Computed values

Ge (germanium), gallium on a lattice site complexed with indium on a lattice site, net spin 0 μB at charge 0 and 1 μB at charge -1 by DD-r2SCAN (remark: the pair isn't bound at some charges; from an extrapolated curve; such values missed their lab check) → Franck–Condon energy E_FC in final charge state 0, from the ground-state geometry of initial charge state -1 0.08 eV, HR factor, q = 0, starting at the q = -1 geometry 5.7
GaN (gallium nitride), iron incorporated on the gallium sublattice complexed with indium incorporated on the gallium sublattice, net spin 4 μB at charge +1 and 5 μB at charge 0 by HSE06 (remark: from an extrapolated curve; such values missed their lab check) → Franck–Condon energy E_FC in final charge state +1, from the ground-state geometry of initial charge state 0 0.34 eV, HR factor, q = +1, starting at the q = 0 geometry 6.5
monoclinic zirconia, chlorine incorporated on the oxygen sublattice, on the O site with 3 Zr neighbours at a mean 2.09 Å, net spin 0 μB at charge +3 and 1 μB at charge +2, in a metastable form at charge +2 by HISS (remark: it has rearranged away from the named sites; the same atoms are lower as another defect; one charge is never the lowest (negative U); from an extrapolated curve; such values missed their lab check) → Franck–Condon energy E_FC in final charge state +3, from the ground-state geometry of initial charge state +2 3.15 eV
4H-silicon carbide, arsenic incorporated on the silicon sublattice complexed with phosphorus incorporated on the carbon sublattice, on the hexagonal site of C and the quasi-cubic site of Si, net spin 0 μB at charge +2 and 1 μB at charge +1, in a metastable form at charge +2 by HSE06 (remark: the same atoms are lower as another defect; one charge is never the lowest (negative U); the pair isn't bound at some charges; from an extrapolated curve; such values missed their lab check) → Franck–Condon energy E_FC in final charge state +1, from the ground-state geometry of initial charge state +2 0.51 eV, HR factor, q = +1, starting at the q = +2 geometry 16
wurtzite AlN (space group P63mc), Pt on Al's site, net spin 2 μB at charge -1 and 1 μB at charge -2 by r²SCAN (remark: such values missed their lab check) → Franck–Condon energy E_FC in final charge state -1, from the ground-state geometry of initial charge state -2 0.86 eV, HR factor, q = -1, starting at the q = -2 geometry 40, ħΩ (charge -1, -1/-2 configuration coordinate) 17 meV, Franck–Condon energy E_FC in final charge state -2, from the ground-state geometry of initial charge state -1 0.77 eV, HR factor, q = -2, starting at the q = -1 geometry 33, ħΩ (charge -2, -1/-2 configuration coordinate) 18 meV
α-quartz silica, fluorine incorporated on the oxygen sublattice complexed with an oxygen monovacancy, net spin 1 μB at charge +2 and 0 μB at charge +1, in a metastable form at charge +1 by HSE06 (remark: one charge is never the lowest (negative U); the pair isn't bound at some charges; such values missed their lab check) → Franck–Condon energy E_FC in final charge state +2, from the ground-state geometry of initial charge state +1 1.63 eV, HR factor, q = +2, starting at the q = +1 geometry 37, ħΩ (charge +2, +2/+1 configuration coordinate) 38 meV, Franck–Condon energy E_FC in final charge state +1, from the ground-state geometry of initial charge state +2 1.91 eV, HR factor, q = +1, starting at the q = +2 geometry 53, ħΩ (charge +1, +2/+1 configuration coordinate) 31 meV
m-hafnium oxide, carbon incorporated on the oxygen sublattice complexed with tin incorporated on the hafnium sublattice, on the O site with 3 Hf neighbours at a mean 2.08 Å, net spin 1 μB at charge +1 and 2 μB at charge 0 by HISS (remark: one charge is never the lowest (negative U); the spin is unsure; such values missed their lab check) → Franck–Condon energy E_FC in final charge state +1, from the ground-state geometry of initial charge state 0 2.56 eV
InGaZnO4 (IGZO) (space group P2/m, #10), aluminum incorporated on the gallium sublattice complexed with a zinc monovacancy, with its cations ordered, net spin 0 μB at charge 0 and 1 μB at charge -1, in a metastable form at charge 0 by r²SCAN (remark: one charge is never the lowest (negative U); may be a broken-symmetry spin state; from an extrapolated curve; such values missed their lab check) → Franck–Condon energy E_FC in final charge state 0, from the ground-state geometry of initial charge state -1 0.31 eV, HR factor, q = 0, starting at the q = -1 geometry 5.9
Si (silicon), boron on a lattice site complexed with a silicon self-interstitial, net spin 0 μB at charge +1 and 1 μB at charge 0 by DD-r2SCAN (remark: one charge is never the lowest (negative U); such values missed their lab check) → Franck–Condon energy E_FC in final charge state +1, from the ground-state geometry of initial charge state 0 0.69 eV, HR factor, q = +1, starting at the q = 0 geometry 24, ħΩ (charge +1, +1/0 configuration coordinate) 29 meV, ħΩ (charge 0, +1/0 configuration coordinate) 22 meV, PL band width W(0 K) for hole capture by the 0 state 0.16 eV
InP (indium phosphide), arsenic incorporated on the indium sublattice, net spin 1 μB at charge +1 and 0 μB at charge 0 by HISS (remark: such values missed their lab check) → Franck–Condon energy E_FC in final charge state +1, from the ground-state geometry of initial charge state 0 0.20 eV, HR factor, q = +1, starting at the q = 0 geometry 8.2, ħΩ (charge +1, +1/0 configuration coordinate) 23 meV, Franck–Condon energy E_FC in final charge state 0, from the ground-state geometry of initial charge state +1 0.21 eV, HR factor, q = 0, starting at the q = +1 geometry 8.6, ħΩ (charge 0, +1/0 configuration coordinate) 23 meV
ordered Hf0.5Zr0.5O2 (space group Pc, #7), nitrogen incorporated on the oxygen sublattice, on the O site with 1 Hf + 2 Zr neighbours at a mean 2.11 Å, net spin 0 μB at charge +3 and 1 μB at charge +2, in a metastable form at charge +2 by DD-r2SCAN (remark: it has rearranged away from the named sites; a lower electronic state was found; such values missed their lab check) → Franck–Condon energy E_FC in final charge state +3, from the ground-state geometry of initial charge state +2 2.39 eV, Franck–Condon energy E_FC in final charge state +2, from the ground-state geometry of initial charge state +3 3.77 eV